Simulation summary

Within ωB97X-D3(BJ), the reactant complex of the gas-phase oxidative addition Cu(hfac) + N2H4 → Cu(hfac)(NH2)2 (singlet; hfac: hexafluoroacetylacetonate) is found to have a scissile N–N bond distance of 1.44 Å, a Mayer bond index of the scissile N–N bond of 1.06, a Cu–N distance for the shorter bond formed in the reaction of 1.97 Å, a Cu-N Mayer index, shorter of the reaction's new bonds of 0.55, a Cu-N distance, longer of the reaction's new bonds of 2.81 Å and a MBO of the longer Cu–N bond formed by the reaction of 0.00.